Compound  Space group  System  Functional  Remark  Result
4H-SiC  P63mc  P on Si's site next to a vacancy of C, in its lowest form at each charge  HSE06  its two charges lie on unlike sites or axes; not checked against measurements  ε(0/-1) − E_VBM at ΔV/V = -1.5% (hydrostatic) 2.495 eV; ε(0/-1) − E_VBM at ΔV/V = +1.5% (hydrostatic) 2.495 eV; defect level E(0/-1) − E_v, (001) biaxial strain of -2% 2.659 eV; (0/-1) charge transition level above the VBM at -1% strain under uniaxial stress along [100], most favorable defect orientation 2.454 eV; (0/-1) charge transition level above the VBM at +1% strain under uniaxial stress along [100], most favorable defect orientation 2.339 eV
α-quartz SiO2  -  B-C pair (B(Si)–C(O)), ground-state configuration in each charge state  HSE06  the supercell may bias an open shell's anisotropy; not checked against measurements  ε(+1/0) − E_VBM at ΔV/V = -1.5% (hydrostatic) 3.412 eV; ε(+1/0) − E_VBM at ΔV/V = +1.5% (hydrostatic) 3.372 eV; defect level E(+1/0) − E_v, (001) biaxial strain of -2% 3.443 eV; defect level E(+1/0) − E_v, (001) biaxial strain of +2% 3.345 eV; (+1/0) charge transition level above the VBM at -1% strain under uniaxial stress along [100], most favorable defect orientation 3.415 eV; (+1/0) charge transition level above the VBM at +1% strain under uniaxial stress along [100], most favorable defect orientation 3.376 eV
InGaZnO4  P2/m  N on O's site next to W on In's site, with its cations ordered, in its lowest form at each charge  HSE06  the supercell may bias an open shell's anisotropy; not checked against measurements  ε(+2/+1) − E_VBM at ΔV/V = -1.5% (hydrostatic) 2.430 eV; ε(+2/+1) − E_VBM at ΔV/V = +1.5% (hydrostatic) 2.568 eV; defect level E(+2/+1) − E_v, (001) biaxial strain of -2% 2.681 eV; defect level E(+2/+1) − E_v, (001) biaxial strain of +2% 2.313 eV; ε(+2/+1) − E_VBM under [100] uniaxial stress at -1% strain 2.498 eV; ε(+2/+1) − E_VBM under [100] uniaxial stress at +1% strain 2.498 eV
monoclinic HfO2  -  C-for-O substitution, ground-state configuration in each charge state  HSE06  the supercell may bias an open shell's anisotropy; not checked against measurements  ε(+3/+1) − E_VBM at ΔV/V = -1.5% (hydrostatic) 2.917 eV; ε(+3/+1) − E_VBM at ΔV/V = +1.5% (hydrostatic) 2.874 eV; defect level E(+3/+1) − E_v, (001) biaxial strain of -2% 2.973 eV; defect level E(+3/+1) − E_v, (001) biaxial strain of +2% 2.873 eV; ε(+3/+1) − E_VBM under [100] uniaxial stress at -1% strain 2.917 eV; ε(+3/+1) − E_VBM under [100] uniaxial stress at +1% strain 2.849 eV
cubic diamond (C)  -  N-C pair (N(C)–C(i)), ground-state configuration in each charge state  HSE06  -  ε(+1/0) − E_VBM at ΔV/V = -1.5% (hydrostatic) 0.709 eV; ε(+1/0) − E_VBM at ΔV/V = +1.5% (hydrostatic) 0.704 eV; charge transition level ε(+1/0) relative to the VBM at -2% biaxial strain in the (001) plane, most favorable defect orientation 0.483 eV; charge transition level ε(+1/0) relative to the VBM at +2% biaxial strain in the (001) plane, most favorable defect orientation 0.588 eV; (+1/0) charge transition level above the VBM at -1% strain under uniaxial stress along [110], most favorable defect orientation 0.639 eV; (+1/0) charge transition level above the VBM at +1% strain under uniaxial stress along [110], most favorable defect orientation 0.674 eV
AlN  -  Ge-vacancy pair (Ge(Al)–V(N)), ground-state configuration in each charge state  HSE06  not checked against measurements  ε(+2/+1) − E_VBM at ΔV/V = -1.5% (hydrostatic) 2.967 eV; ε(+2/+1) − E_VBM at ΔV/V = +1.5% (hydrostatic) 3.008 eV; defect level E(+2/+1) − E_v, (001) biaxial strain of -2% 3.154 eV; defect level E(+2/+1) − E_v, (001) biaxial strain of +2% 2.806 eV; (+2/+1) charge transition level above the VBM at -1% strain under uniaxial stress along [100], most favorable defect orientation 2.988 eV; (+2/+1) charge transition level above the VBM at +1% strain under uniaxial stress along [100], most favorable defect orientation 2.940 eV